Simulation summary

At the DFT-r2SCAN level, orthorhombic Ca4GaSn3 in Pmm2, No. 25 shows a ρ_calc of 4.14 g/cm^3, an energy above the convex hull of competing phases of 7 meV atom⁻¹, an E_coh of 3.34 eV/atom and an electronic density of states at the Fermi level N(E_F) of 0.24 per eV per atom.
According to DFT-r2SCAN, rhombohedral Ba2N in R-3m, No. 166 has a ρ_ph(300 K) along the best-conducting direction (r2SCAN, SOC-corrected where applicable) of 44.56 μΩ-cm.
At the DFT-r2SCAN level, monoclinic AgCdBS3 in Cc, No. 9 shows an optical dielectric constant calculated with r2SCAN of 6.54.
According to DFT-HSE06, Dy2O2Se in P-3m1 (remark: 4f levels left out) has a theoretical electronic band gap of 3.13 eV.
At the DFT-PBEsol level, monoclinic Ni4GeSi3 in Pm, No. 6 shows a ρ(300 K) for 8 nm × 8 nm wire of 17.3 μΩ-cm.
At the DFT-r2SCAN level, rhombohedral K4RuF6 in R-3c, No. 167 shows a net spin moment of 0.00 μB/atom.
At the DFT-r2SCAN level, NiAs-type VP shows a reflectivity at 58.4 nm (TDDFT) of 37.7 %, a reflectivity at 30.4 nm (TDDFT) of 0.09 %, an absorption length at 58.4 nm (TDDFT) of 12.5 nm and an absorption length at 30.4 nm (TDDFT) of 43.3 nm.
At the r²SCAN, from the optical spectrum level, cubic Sc7Se8 in Fm-3m, No. 225 shows a free-carrier plasma frequency ω_p of 4.21 eV.
At the DFT-r2SCAN level, tetragonal CdZnS4 in P-4, No. 81 shows a net spin moment of 0.00 μB/atom.
At the Boltzmann equation in PET-OMat, on a structure that the potential relaxed and DFT didn't level, monoclinic CrF2 in P21/c, No. 14 (temperature: 300) (remark: without scattering by spins) shows an average κ_L at 300 K (MLIP, BTE) of 5.52 W/m·K, a largest eigenvalue of the κ_l tensor at 300 K (MLIP + BTE) of 8.89 W/m·K, a MLIP-BTE phonon thermal conductivity at 300 K, minimised over all directions of 2.73 W/m·K, an anisotropy factor κ_lat(max)/κ_lat(min) at T = 300 K from the BTE with MLIP force constants of 3.26, a MLIP-BTE average κ_lat at 300 K with no isotope scattering of 5.52 W/m·K and an a-axis lattice thermal conductivity at 300 K (BTE, machine-learned potential) of 6.19 W/m·K.
At the DFT-r2SCAN level, tetragonal ZrNbGe in I4/mmm, No. 139 shows an Allen-Dynes logarithmic average frequency ω_ln calculated with the r2SCAN functional of 19.0 meV, a clean-limit London penetration depth (r2SCAN) of 51 nm, a ξ_0 (clean limit, r2SCAN) of 5224 nm and a λ⟨ω²⟩ (r2SCAN) of 173 meV².
At the DFT-r2SCAN level, trigonal ScZrN2 in P-3m1, No. 164 shows a modulus of elasticity in shear of 164 GPa and a Young's modulus (Y) of 399 GPa.
According to Boltzmann transport with scattering in proportion to the density of states (r²SCAN's bands fitted to HSE06's, with spin-orbit coupling), La2Sc2O5 in Imma has a thermoelectric power of the undoped compound at 300 K, with relaxation time inversely proportional to the density of states of 61 μV/K, a Seebeck coefficient at 300 K and an electron concentration of 10²⁰ cm⁻³ with a scattering rate proportional to the density of states of -97 μV/K and a thermopower at p = 10²⁰ cm⁻³ and T = 300 K with a scattering rate proportional to the density of states of 46 μV/K.
According to DFT-r2SCAN, tetragonal Ca2H2Te in I4/mmm, No. 139 has a formation energy per atom of -1.15 eV/atom.
According to r²SCAN+rVV10, hexagonal BP in P63mc, No. 186 has a ρ_calc of 2.99 g/cm^3, an energy above the convex hull of competing phases of -303 meV atom⁻¹ and an E_coh of 5.42 eV/atom. Experiment gives BP (F-43m) a cohesive energy of 229 kcal/mol (four-coordinate structure). Experiment gives BP (cubic, F-43m) a density of 2.97 g/cm³.
According to DFT-r2SCAN, the (100) face of orthorhombic CdSe2 in Pbca, No. 61 has a specific surface energy of 0.28 J/m^2.